DFT results

ωB97M-V//ωB97X-D3(BJ) gives the electron-impact fragmentation of CoH(CO)2 gas into the cation Co(CO)2⁺ and the atomic anion H⁻ (remark: not checked against measurements) a thermochemical threshold E_th(0 K) of 8.13 eV.

transition-state theory on r2SCAN+rVV10 predicts that one NO molecule in amorphous SiOCN containing 11 atomic percent hydrogen (modeled as Si40O40N18C10H14) (at one cell's bottleneck, in a ring of 8 Si, 1 C, 2 N and 5 O atoms, centred 2.2 Å from the nearest atom of the undisturbed glass, closest contact O to H 2.24 Å) (remark: not checked against measurements; the glass is a bond-switching model; the search can miss sites where the gas takes an electron or reacts; may hold only below about 10^5 Pa; the top is approximate, as no saddle converged; uncertain by an order of magnitude or more; a real film may be far more permeable) has a log₁₀ gas permeability in mol·m/(m²·s·Pa), that cell, dilute limit, 25 °C of -16.6.